Calculations on PbFCl-type calcium hydride bromide ((001) plane strained biaxially by -1%) with PBE+D3(BJ) yield a lowest optical phonon at the zone centre (negative if imaginary) of 82.79 cm⁻¹.

With PET-OMAD-S (machine-learned potential), we obtain for GeBiInTe4 in P2 a lowest optical phonon at the zone centre (negative if imaginary) of 31.02 cm⁻¹.

Calculations on BaSrHf2O6 in #38 with MACE-MPA-0 (machine-learned potential) yield a lowest optical phonon at the zone centre (negative if imaginary) of 54.37 cm⁻¹.

With SevenNet-l3i5 (machine-learned potential), we obtain for CoCdSi2As2 in #160 a lowest optical phonon at the zone centre (negative if imaginary) of 24.73 cm⁻¹.

Calculations on MgZnF4 in Cmmm with SevenNet-l3i5 (machine-learned potential) yield a lowest optical phonon at the zone centre (negative if imaginary) of 75.18 cm⁻¹.

With SevenNet-l3i5 (machine-learned potential), we obtain for Li2TaNbO6 in Pmm2 a lowest optical phonon at the zone centre (negative if imaginary) of 78.37 cm⁻¹.

With MACE-MPA-0 (machine-learned potential), we obtain for Co3Ag3Sn2 in #160 a lowest optical phonon at the zone centre (negative if imaginary) of 58.27 cm⁻¹.

Calculations on Al2SeS in #156 ((0001) plane strained biaxially by +0.8%) with PBE+D3(BJ) yield a lowest optical phonon at the zone centre (negative if imaginary) of 24.15 cm⁻¹.

With DFT-PBE, we obtain for Mg2SnGeO6 in #146 a lowest optical phonon at the zone centre (negative if imaginary) of 196.2 cm⁻¹, a mean electronic relative permittivity of 4.161, a long-wavelength refractive index (mean over directions) of 2.040 and a birefringence (extraordinary less ordinary index) of 0.019.

Calculations on AgInB4C4 in #10 with PET-MAD-S 1.6 (machine-learned potential) yield a lowest optical phonon at the zone centre (negative if imaginary) of 20.96 cm⁻¹.

Calculations on CdPbSeTe in #156 with RPBE yield a lowest optical phonon at the zone centre (negative if imaginary) of 22.03 cm⁻¹.

Calculations on half-Heusler TiNiSn in F-43m (+1.5% biaxial strain in the (001) plane) with rev-vdW-DF2 yield a lowest optical phonon at the zone centre (negative if imaginary) of 203.1 cm⁻¹.

Calculations on In3AlO6 in #146 with SevenNet-l3i5 (machine-learned potential) yield a lowest optical phonon at the zone centre (negative if imaginary) of 129.6 cm⁻¹.

Calculations on AgSn2AsBr2 in P-6m2 with SevenNet-l3i5 (machine-learned potential) yield a lowest optical phonon at the zone centre (negative if imaginary) of -40.96 cm⁻¹.

Calculations on Co2SSb2O in #6 with PET-OMAD-S (machine-learned potential) yield a lowest optical phonon at the zone centre (negative if imaginary) of 78.08 cm⁻¹.

With PBEsol+D3, we obtain for Zn4TeSe3 in #215 a lowest optical phonon at the zone centre (negative if imaginary) of 47.78 cm⁻¹.

Calculations on GeSi3 in #156 with DFT (LDA) yield a lowest optical phonon at the zone centre (negative if imaginary) of 82.22 cm⁻¹.

Calculations on Cu2AgSn2 in #156 with SevenNet-l3i5 (machine-learned potential) yield a lowest optical phonon at the zone centre (negative if imaginary) of 53.64 cm⁻¹.

Calculations on Ta3NbC4 in #47 with PET-MAD-S 1.6 (machine-learned potential) yield a lowest optical phonon at the zone centre (negative if imaginary) of -30.28 cm⁻¹.

Calculations on wurtzite aluminum phosphide with DFT-PBE yield a lowest optical phonon at the zone centre (negative if imaginary) of 105.3 cm⁻¹, a mean electronic relative permittivity of 8.203, a long-wavelength refractive index (mean over directions) of 2.864 and a birefringence (extraordinary less ordinary index) of 0.061. Experimentally, AlP (zincblende, F-43m) has an electronic permittivity of 7.6 (300 K) and a refractive index of 3 (300 K).

Calculations on a sheet of tantalum diselenide (uniaxial Δa/a0 = +0.75%, with a the shortest lattice vector) with DFT (r2SCAN) yield a lowest optical phonon at the zone centre (negative if imaginary) of 134.5 cm⁻¹.

Calculations on GeV2C2Sn in P3m1 with MACE-MPA-0 (machine-learned potential) yield a lowest optical phonon at the zone centre (negative if imaginary) of 60.82 cm⁻¹.

Calculations on Zr3Ge3N8 in #44 with PET-OMat-S+D3(BJ) (machine-learned potential) yield a lowest optical phonon at the zone centre (negative if imaginary) of 93.80 cm⁻¹.

Calculations on YGaN2 in #141 (fixed YScN2 cell) with PET-OMat-S+D3(BJ) (machine-learned potential) yield a lowest optical phonon at the zone centre (negative if imaginary) of -209.4 cm⁻¹.

Calculations on Ga4TeSe2S in #156 with SevenNet-l3i5+D3(BJ) (machine-learned potential) yield a lowest optical phonon at the zone centre (negative if imaginary) of 14.54 cm⁻¹.

With DFT-PBE, we obtain for HfSnO4 in #65 (+3% equibiaxial strain in (001), other strain components zero) a lowest optical phonon at the zone centre (negative if imaginary) of 114.3 cm⁻¹ and a mean electronic relative permittivity of 4.675.

Calculations on delta1-molybdenum mononitride ((0001) plane strained biaxially by +3%) with DFT-PBEsol yield a lowest optical phonon at the zone centre (negative if imaginary) of 449.3 cm⁻¹.

Calculations on Hf3Ti3C4 in #156 with PET-OMAD-S (machine-learned potential) yield a lowest optical phonon at the zone centre (negative if imaginary) of -35.68 cm⁻¹.

With SevenNet-0 (machine-learned potential), we obtain for Ru2NiAgAl4 in R-3m a lowest optical phonon at the zone centre (negative if imaginary) of 84.37 cm⁻¹.

Calculations on ThNi2 in P6/mmm with DFT-PBEsol yield a lowest optical phonon at the zone centre (negative if imaginary) of 97.87 cm⁻¹.

Calculations on KLaTi2O6 in #25 with SevenNet-0 (machine-learned potential) yield a lowest optical phonon at the zone centre (negative if imaginary) of 70.50 cm⁻¹.

With DFT (LDA), we obtain for a sheet of InBiPBr (+1% biaxial strain in its plane) a lowest optical phonon at the zone centre (negative if imaginary) of 62.02 cm⁻¹.